The etch step (*Si)2(*SiCl)SiCl + F(g) → (*Si)2SiClF + *SiCl• (F• breaking the Si-Si dimer bond) on (2×1)-reconstructed Si(100) carrying one Cl on every dimer atom (1.18 nm² cell) was studied in HSE06-D3(BJ)//r2SCAN+rVV10 with a ωB97M-V cluster correction (remark: not checked against measurements), where its energy of the product relative to the separated reactants equals -3.68 eV. Within r2SCAN ΔSCF on r2SCAN+rVV10 geometries, a C atom (bonded to 3 H and Si, and to Al of the surface; one of 2 alike) of intact adsorbed SiMe3Cl on AlN(0001) with 3/4 ML of F (1 ML = one per top-layer Al atom) (coverage 1.00 per nm²) (remark: not checked against measurements; the slab has an unscreened polarization field; at best metastable, as a reacted form is lower; a bond of the surface opens) is found to have a C 1s CLS (ref.: C bonded to 3 H and 1 Si in gas-phase TMSCl) of 0.65 eV, an initial-state part of the C 1s shift relative to C bonded to 3 H and Si in gaseous SiMe3Cl of 2.16 eV and a final-state component of the C 1s XPS shift relative to C with 3 H and Si neighbors in gaseous chlorotrimethylsilane of -1.51 eV. Diffusion of interstitial Hf in cubic calcium fluoride (path: the lowest for long-range travel, charge +2) was studied in r2SCAN (remark: not checked against measurements), where its migration energy equals 2.82 eV. Within PBEsol on HSE06 geometries, B on Si's site next to Sc on Si's site in 4H-SiC in P63mc (4H polytype, charge -1, spin 1/2, on the hexagonal site of Si and the quasi-cubic site of Si, about Cs symmetry, nucleus: C with 4 Si at 1.87 to 1.90 Å, 2.81 Å from the atom with the most spin, mean of 2 alike) is found to have a ¹³C isotropic hyperfine parameter a_iso of 12.4 MHz, an anisotropic ¹³C HFC A_aniso (A∥ = A_iso + 2A_aniso) of 5.58 MHz and a local spin population from Voronoi analysis of 0.051 electrons. An ordered monolayer of the carboxylic acid C5H10O2 (R-COOH → RCOO* + ½ H2, R = butyl) on adsorbate-free Pd(111) surface (4.36 molecules per nm², 2 per cell) was studied in rev-vdW-DF2 (remark: this kind of calculation missed its lab check; r2SCAN+rVV10's magnetism here may be an artefact), where its d_SAM (top uncoated-surface atom to top adsorbate atom, excl. H) equals 6.1 Å. Within LAK on r2SCAN geometries, a Ga atom (bonded to 4 O at 1.84 to 1.88 Å) in non-crystalline Ga-Zn oxide of metal composition Ga:Zn = 1:1 (defect-free, quenched sample 5) (remark: such values missed their lab check; a learned potential made the glass) is found to have a gallium-71 quadrupolar coupling C_Q of 17.5 MHz. Within transition-state theory on RPBE with r2SCAN+rVV10's prefactor, an isolated Ni adatom on strained Cu(110) (in-plane εxx = εyy = −3%) (remark: not checked against measurements; the prefactor is assumed, and may be tenfold off) is found to have a surface exchange rate per path for the adatom at 25 °C of 7.5e+09 s⁻¹, a surface exchange rate per path for the adatom at 100 °C of 2.8e+10 s⁻¹ and a surface exchange rate per path for the adatom at 250 °C of 1.3e+11 s⁻¹. Within harmonic transition-state theory on optB88-vdW//rev-vdW-DF2, HCOOH* → HCOO* + H* on Mo(110) already carrying 2.7 × 10¹⁴ N(CH3)2/cm² (1.12 nm² cell) (remark: the same calculation in rev-vdW-DF2 missed its lab check on clean surfaces' barriers; any barrier to entering the layer is left out) is found to have a log10(sr) at 300 °C, with sr the reactive sticking coefficient without blocking by the layer of 0.0. the aqueous oxidation of the Si-Ge bond of SiF3-Ge(GeH3)3 (a cluster model of SiGe) by peracetic acid (3 further explicit waters, etchant at 1 mol/L, multistep oxidation) was studied in ωB97M-V/SMD//B3LYP-D4 (remark: this method missed its lab check; the change with temperature is unreliable; ωB97M-V's barriers for Ge and SiGe are far above those from measured etch rates), where its Gibbs free energy barrier at 80 °C (largest rise from the reactants or any preceding minimum) equals 65.8 kJ/mol and its base-10 logarithm of the per-bond Eyring rate in s⁻¹ at 80 °C and an etchant concentration of 1 mol L⁻¹ equals 3.1. Tc at the Zn position in zinc oxide ZnO (charge +2, spin 1/2, about Cs symmetry, nucleus: O with 3 Zn at 1.95 to 1.97 Å and 1 Tc at 2.15 Å, 2.15 Å from the atom with the most spin) was studied in PBEsol on HSE06 geometries (remark: the ground state is unsure; rough, as it's sensitive to the k-mesh), where its isotropic ¹⁷O hyperfine constant A_iso equals 2.83 MHz and its anisotropic ¹⁷O hyperfine coupling constant b (A∥ = a + 2b) equals -1.66 MHz. Within PBEsol ΔSCF on r2SCAN+rVV10 geometries, an F atom (bonded to Zr of the surface; accepting an H bond from O; one of 2 alike) of reacted ClF3 (split into ClF (on O) and 2 × F (on Zr)) on ZrO2(-111) (monoclinic, hydroxylated, bridging OH at 4.5 nm⁻²) (coverage 0.75 per nm²) (remark: not checked against measurements; other products may be lower) is found to have a F 1s core-level shift vs. the mean of the 3 F atoms bonded to Cl in gas-phase ClF3 of -4.55 eV. Within binary-encounter-Bethe (BEB) theory on G0W0 levels//ωB97X-D3(BJ), gaseous Rh(PF3) (name: (trifluorophosphine)rhodium) (remark: not checked against measurements) is found to have a σ_max (total electron-impact ionization) of 13.3 Å² and an electron energy at which the ionization cross section peaks of 90 eV. Within rev-vdW-DF2, Cl atom on the mixed Al/Ir-terminated IrAl(110) surface bearing 6.8 Al(CH3)/nm² (1.02 nm² cell) (remark: this method missed its lab check on clean surfaces; the layer rearranges into a higher form than its reference, and a lower one may exist; an adsorbed state may be short-lived) is found to have an adsorption energy E_ads (negative = bound) of -1.86 eV and a weakening of adsorption relative to the clean surface (positive if weaker) of 1.44 eV. Within PBEsol (partly with r2SCAN force constants) + T-matrix and Boltzmann transport, an interstitial P atom (P_i) in beta-silicon nitride (charge +2, 1 unpaired electron, no free-carrier scattering, 1e20 defects/cm³, averaged over directions) (remark: the same calculation in r2SCAN missed its lab check on dopants that give free carriers; the defect's scattering is probably a little low; leaves out scattering by the defect's spin or reorientation; this method makes the pure crystal's conductivity far too high) is found to have a lattice thermal conductivity κL at room temperature for a boundary mean free path of 20 nm of 17.7 W m⁻¹ K⁻¹, a lattice thermal conductivity κL at room temperature for a boundary mean free path of 100 nm of 35.1 W m⁻¹ K⁻¹ and a lattice thermal conductivity κL at room temperature for a boundary mean free path of 1000 nm of 59.5 W m⁻¹ K⁻¹. Within HISS, C on Al's site in α-Al2O3 in R-3c (net spin 1 μB at charge 0 and 0 μB at charge -1) (remark: it has rearranged away from the named sites; such values missed their lab check) is found to have a lattice relaxation energy in charge state 0, starting from the relaxed structure of charge state -1 of 2.96 eV, a Huang–Rhys factor in charge state 0, starting from the geometry of charge state -1 of 52, an effective phonon frequency ħΩ for charge state 0 in the 0/-1 configuration coordinate diagram of 53 meV, a lattice relaxation energy in charge state -1, starting from the relaxed structure of charge state 0 of 2.79 eV, a Huang–Rhys factor in charge state -1, starting from the geometry of charge state 0 of 37 and an effective phonon frequency ħΩ for charge state -1 in the 0/-1 configuration coordinate diagram of 71 meV. Mn substituting for Co at the coincidence interface of Si-terminated CoSi2(111) with N-terminated wurtzite AlN(000-1) (one solute atom per 1.10 nm², matched at 9:13 surface cells, rotated by 13.9°, AlN strained by 0.7% and 0.7%) was studied in r2SCAN (remark: this method missed its lab check; an idealized interface, with no sites tried inside the AlN; the conductor would break within itself first), where its Rice-Wang embrittlement energy per solute atom, signed negative for embrittlers and positive for cohesion enhancers, solute ending up on the CoSi2 fracture surface equals 0.82 eV and its solute-induced change in the work of separation per unit area, with the solute left on the CoSi2 fracture surface equals 0.12 J m-2. An ordered monolayer of the carboxylic acid C7HF5O2 (R-COOH → RCOO* + H*, R = pentafluorophenyl, H* on a surface anion) on bare (001) surface of the monoclinic polymorph of HfO2 (3.79 molecules per nm², 2 per cell) was studied in rev-vdW-DF2 (remark: this kind of calculation missed its lab check; such changes were mostly too negative; the surface may rebuild to a lower form; includes a rearrangement of the surface), where its coating-induced vacuum level shift without band bending equals -0.85 eV. The 24 Ga atoms in non-crystalline Ga-Zn oxide of metal composition Ga:Zn = 1:2 (defect-free, quenched sample 6) was studied in r2SCAN (remark: not checked against measurements; a learned potential made the glass), where its mean initial-state Ga 1s BE shift of the 20 atoms with 4 O nearest neighbors (vs. the overall Ga mean) equals -0.01 eV and its mean initial-state Ga 1s BE shift of the 4 atoms with 5 O nearest neighbors (vs. the overall Ga mean) equals 0.06 eV. Within r2SCAN, an In atom (bonded to 6 O; 3.59 Å from the defect) at an O vacancy holding one H (charge -1; as H on metal; the missing O was bonded to 3 In and 1 Zn; nearest metals In at 1.9 Å, Zn at 2.2 Å, In at 2.3 Å, In at 2.5 Å and Ga at 3.2 Å) in amorphous In-Ga-Zn oxide (In:Ga:Zn = 4:1:1) (remark: not checked against measurements; a learned potential made the glass; it may ionize in a larger cell; metals trap two of the electrons, and in HSE06 such forms are almost never as stable as charge +1; without the cell's charged background, about 0.2 eV higher per unit of positive charge; with the core hole its sign may differ) is found to have an In 1s BE shift (initial state only) vs. mean In BE of the defect-free film of -0.65 eV and an initial-state contribution to the In 1s binding energy shift, referenced to the same atom with no defect present of -0.06 eV. Within rev-vdW-DF2 with HSE06 band edges, In substituting for Ge (InGe) in Ge4SSe3 in P-1, triclinic (an ordered alloy, on the 2i site with 1 S + 2 Se neighbours at a mean 2.53 Å, with the pure elements as reservoirs) (remark: not checked against measurements) is found to have a formation energy (EF = Eg/2) of -0.15 eV and a lowest-formation-energy charge state at midgap of -1 e. Within r2SCAN+rVV10, tetragonal (P42/nmc) HfO2 with Ag on 6.25% of the cation sites and compensating vacancies on 4.69% of the O sites (stress-free, one quasi-random Hf30Ag2O61 cell) (remark: the tetragonal cell is distorted, and is tetragonal only on average) is found to have an ECN(Ag) of 6.4, a mean Ag bond length of 2.478 Å, an ECN(Hf) of 6.6, a mean Hf bond length of 2.128 Å, an ECN(O) of 3.4 and a mean O bond length of 2.137 Å. a 5-atom Sn cluster on Ru(0001), with a full layer of H in fcc hollows (lowest heaped or upright form) was studied in r2SCAN+rVV10, where its minimum Sn-Sn interatomic distance in the cluster equals 2.91 Å, its shortest bond length to surface H equals 2.18 Å, its total Bader charge of the cluster equals 1.58 e, its cluster-projected net spin moment, Hirshfeld scheme equals 0.0 Bohr magnetons and its cluster adhesion energy referenced to the unrelaxed gas-phase cluster in its supported shape (positive means bound) equals 5.96 eV. Sc diffusion via vacancies in TiAl3 (titanium trialuminide) in I4/mmm, tetragonal (on Al's site, paired with a vacancy of Al) was studied in optB86b-vdW on r2SCAN geometries (remark: not checked against measurements; the host rearranges differently round the pair and the lone vacancy; in the lowest pair an atom of Ti has filled the Al vacancy and left its own site empty), where its impurity–vacancy binding energy (positive if attractive) equals 0.78 eV. H interstitial near the interface of a-Al2O3 and the (-201) face of β-phase Ga2O3 (0.2 Å into the β-Ga2O3 from interface 1, bonded to 1 O at charge +1, bonded to 3 Al at charge -1, Fermi level at the VBM of β-Ga2O3, against H2 molecules) was studied in HSE06 (remark: one site in one model; its depth differs with its charge; not checked against measurements), where its defect formation energy in charge state +1 equals -3.43 eV.